{"formula": "ZnPb", "sg": "No. 221", "case": "neutral zinc-on-lead antisite (Zn_Pb), 32-atom cell, Pb-rich", "xc": "DFT (PBE)", "defect formation energy [eV]": -0.6}
{"formula": "ordered Mg0.5Zn0.5Te", "sg": "No. 160", "case": "silver substitutional on zinc (Ag_Zn) (site 1 of 2), 1 in 8", "xc": "vdW-DF2", "calculated widest band gap in the vicinity of the Fermi level [eV]": 1.205, "calculated highest occupied to lowest unoccupied eigenvalue gap [eV]": 0.000}
{"formula": "Bi2Sb2SeTe5", "case": "tin substitutional on antimony (Sn_Sb) (next to 1 Se and 5 Te) in a sheet, 1 in 4", "xc": "DFT (PBE)", "calculated widest band gap in the vicinity of the Fermi level [eV]": 0.582, "calculated highest occupied to lowest unoccupied eigenvalue gap [eV]": 0.000}
{"formula": "InGaS2", "sg": "R3m", "xc": "rev-vdW-DF2", "orientationally averaged effective hole mass (harmonic average) [m₀]": 0.257}
{"formula": "ordered Zr0.5Ti0.5S2(010)", "sg": "No. 11", "case": "5.5 Å film", "xc": "DFT (PBEsol)", "ionization potential (IP) [eV]": 6.1}
{"formula": "PtSSe", "sg": "No. 12", "case": "2D slab, 2 layers", "xc": "DFT-LDA", "E_vac − E_CBM [eV]": 5.0}
{"formula": "PtF4(110)", "sg": "No. 43", "case": "13.5 Å film", "xc": "AM05", "E_vac − E_CBM [eV]": 8.1}
{"formula": "InSbTe3", "case": "neutral vacancy on the antimony sublattice (V_Sb) in a sheet, 20-atom cell", "xc": "r2SCAN meta-GGA", "remark": "doubtful", "electron work function [eV]": 5.1}